First-principles data

GeNi2Zr (11-20) surface (space group P6_3/mmc) | r²SCAN | surface energy per unit area 2.06 J/m^2
GeOZr3 (010) surface (space group Cmcm) | r²SCAN | work function Φ 3.51 eV